Compound, Symmetry, System, Theory, Remark, Result
IGZO (InGaZnO₄), R3m, "(112̄0) slab, 8.3 Å thin film", DFT (r2SCAN), -, VBM depth below vacuum 6.2 eV
NbRuNiAl, I4̄m2, -, r2SCAN+rVV10, -, mean atomic volume 14 Å^3/atom
AlSbSe4, C2/m, -, HSE06+D3(BJ), -, "near-Fermi-level density of states (DOS, window half-width ≈ 0.4 eV) 0.310 states/eV per atom"
pyrite-type palladium pernitride, -, "substitutional H on the N site, 1 out of 32", hybrid DFT (HSE06), -, calculated HOMO-LUMO gap 0.000 eV
Nb₂WSi₆, C222, "neutral W monovacancy, 36-site supercell", PBEsol+DMFT, -, maximum long-time d-shell magnetic moment in the paramagnetic phase 0.058 μB; largest instantaneous d-electron local moment 1.713 μB
MgNbCo2, Fm-3m, "(110) surface, 6.3 Å film", DFT (r2SCAN), -, E_surf 2.1 J/m2
aluminate sodalite Cd₄Al₆O₁₂S, -, -, r2SCAN+D4, -, calculated widest DOS gap near the Fermi level EF 3.401 eV; calculated HOMO-LUMO gap 3.401 eV
InAlGaP₂As, C2, -, optB88-vdW, doubtful: it includes the strain energy of another functional's geometry, heat of formation -0.4 eV per atom
Ge₂Si₂C(100) slab, Imm2, 7.1 Å thin film, DFT (LDA), doubtful: it includes the strain energy of another functional's geometry, E_surf 1.2 J/m2
SnGe₂Si₅, P4̄2m, "neutral Ge antisite on the Si site (next to 4 Si), 32-site supercell", DFT (r2SCAN), -, calculated widest DOS gap near the Fermi level EF 0.376 eV; calculated HOMO-LUMO gap 0.376 eV
Ag₈Ge(100) slab, I4/mmm, 8.6 Å thin film, DFT (PBEsol), -, WF 4.4 eV
BaAgZn₂(112̄0) slab, R3̄m, 9.0 Å thin film, optB88-vdW, -, "near-Fermi-level density of states (DOS, window half-width ≈ 0.2 eV) 0.671 states/eV per atom"
Ta₃W₂Mo, Cmmm, -, OFR2, doubtful: it includes the strain energy of another functional's geometry, heat of formation -0.1 eV per atom
YPd₅Al₂(100) slab, I4/mmm, 10.2 Å thin film, rev-vdW-DF2, -, WF 4.5 eV
ZrNi₃Si₂, P6/mmm, -, PBEsol+DMFT, -, maximum long-time d-shell magnetic moment in the paramagnetic phase 0.128 μB; largest instantaneous d-electron local moment 1.000 μB
Ta₄V₄Ga₃Ge, P2/m, -, DFT (PBEsol), -, compression modulus 198 GPa
Ba₂Ga₄PSe₇, P2, two widely spaced dopants, DFT (PBEsol), doubtful, pair interaction energy E_int (negative values indicate attraction) -0.036 eV
MgSc₂In, Pmmm, -, TM, -, "near-Fermi-level density of states (DOS, window half-width ≈ 0.4 eV) 0.915 states/eV per atom"
Al₅P₃As₂, Cm, -, DFT (PBEsol), -, mean atomic volume 21 Å^3/atom
Mo₁₂SnPb₃, Fm3̄, -, DFT (r2SCAN), -, heat of formation 0.3 eV per atom
TiTa₃Nb₂C₃, P3m1, "substitutional W on the Ta site (site 1 of 3), 1 out of 12", OFR2, doubtful: it includes the strain energy of another functional's geometry, substitution energy E_sub 0.6 eV
GdZnPO(112̄0) slab, R3̄m, 5.8 Å thin film, DFT (PBEsol), -, VBM depth below vacuum 4.2 eV
YNi₂Sb₂, -, "thin (100)-oriented layer, ~9 Å thick, indexed on the ordered crystal's axes, outermost Ni replaced by Fe", hybrid DFT (HSE06), doubtful, WF 4.3 eV
SrCa₄Ag₂, P2₁/m, "neutral Ca monovacancy (3-fold site), 28-site supercell", DFT (r2SCAN), -, maximum change in position of a host atom 0.577 angstrom